Simulation summary

DFT (LDA) gives L12 Pt3V (uniaxially strained by +3% along [001]) (remark: without LO-TO splitting) a highest-frequency Γ mode without LO–TO splitting of 189 cm^-1. SevenNet-0 (machine-learned potential) predicts that GaNi4Nb (C2/m) ((010)-plane biaxial strain: +2%, cell clamped out of plane) (remark: without LO-TO splitting) has a highest-frequency Γ mode without LO–TO splitting of 227 cm^-1. vdW-DF2 predicts that BiIn4Sb3 (P-43m) (remark: without LO-TO splitting) has a highest-frequency Γ mode without LO–TO splitting of 139 cm^-1. hybrid DFT (HSE06) gives NiAs-type TiSe (biaxially strained by -2% in the (11-20) plane) (remark: without LO-TO splitting) a highest-frequency Γ mode without LO–TO splitting of 299 cm^-1. CHGNet 0.3.0 (machine-learned potential) gives La2NiP2 (I4/mmm) (+3% biaxial strain in the (100) plane, other dimensions held) (remark: without LO-TO splitting) a highest-frequency Γ mode without LO–TO splitting of 340 cm^-1. SevenNet-0 (machine-learned potential) predicts that AlZnBO4 (I-4) (remark: without LO-TO splitting) has a highest-frequency Γ mode without LO–TO splitting of 905 cm^-1. HSE06+D3 predicts that ScBrI2 (C2/m) (remark: without LO-TO splitting) has a highest-frequency Γ mode without LO–TO splitting of 265 cm^-1. DFT (r2SCAN) predicts that CdZn3S3Te (Cm) (-1.5% uniaxial strain along [100]) (remark: without LO-TO splitting) has a highest-frequency Γ mode without LO–TO splitting of 307 cm^-1. PET-MAD-S 1.6 (machine-learned potential) gives YKF4 (P4/mmm) (remark: without LO-TO splitting) a highest-frequency Γ mode without LO–TO splitting of 412 cm^-1. MACE-MPA-0 (machine-learned potential) predicts that Z-phase CrTaN ((001)-plane biaxial strain: +1.5%, cell clamped out of plane) (remark: without LO-TO splitting) has a highest-frequency Γ mode without LO–TO splitting of 396 cm^-1. DFT (PBEsol) predicts that Al2InP2As (I-4m2) (remark: without LO-TO splitting) has a highest-frequency Γ mode without LO–TO splitting of 419 cm^-1. PET-OMAD-S (machine-learned potential) gives Sc4PdNi2Cu (R-3m) (remark: without LO-TO splitting) a highest-frequency Γ mode without LO–TO splitting of 257 cm^-1. DFT (r2SCAN) gives PtRu3 (Pm-3m) (remark: without LO-TO splitting) a highest-frequency Γ mode without LO–TO splitting of 187 cm^-1. SevenNet-l3i5 (machine-learned potential) gives In2AuPd (P4/mmm) (under 10 GPa pressure) (remark: doubtful: it relaxed to a cell whose proportions differ from the given one's by over 8%; without LO-TO splitting) a highest-frequency Γ mode without LO–TO splitting of 149 cm^-1. PET-OMat-S (machine-learned potential) predicts that Al5RhRu4 (P4/mmm) (remark: without LO-TO splitting) has a highest-frequency Γ mode without LO–TO splitting of 349 cm^-1. PET-MAD-S 1.6 (machine-learned potential) gives VTlF6 (R-3m) (remark: without LO-TO splitting) a highest-frequency Γ mode without LO–TO splitting of 656 cm^-1. DFT (r2SCAN) gives W2ZrTa3 (P4/mmm) (uniaxially strained by +1% along [001]) (remark: without LO-TO splitting) a highest-frequency Γ mode without LO–TO splitting of 184 cm^-1. DFT (PBEsol) predicts that Na2SiN2 (C2/m) (at the lattice parameters of Na2CN2) (remark: without LO-TO splitting) has a highest-frequency Γ mode without LO–TO splitting of 1343 cm^-1. DFT (PBEsol) predicts that Al10MoW (P312) (remark: without LO-TO splitting) has a highest-frequency Γ mode without LO–TO splitting of 410 cm^-1. SG4 predicts that AlGa3PN3 (Pm) (uniaxially strained by +1.6% along [100]) (remark: without LO-TO splitting) has a highest-frequency Γ mode without LO–TO splitting of 609 cm^-1. DFT (r2SCAN) gives BaSr4O5 (I4/mmm) (remark: without LO-TO splitting) a highest-frequency Γ mode without LO–TO splitting of 448 cm^-1. DFT (r2SCAN) predicts that W2AuPd3 (Pmm2) (+1.6% uniaxial strain along [001]) (remark: without LO-TO splitting) has a highest-frequency Γ mode without LO–TO splitting of 211 cm^-1. MACE-MPA-0 (machine-learned potential) gives Sr2IrCd (Cm) (+1.5% biaxial strain in the (001) plane) (remark: without LO-TO splitting) a highest-frequency Γ mode without LO–TO splitting of 155 cm^-1. PET-MAD-S 1.6+D3(BJ) (machine-learned potential) predicts that MoZnN2 (P63/mmc) (biaxially strained by -0.75% in the (10-10) plane) (remark: without LO-TO splitting) has a highest-frequency Γ mode without LO–TO splitting of 760 cm^-1.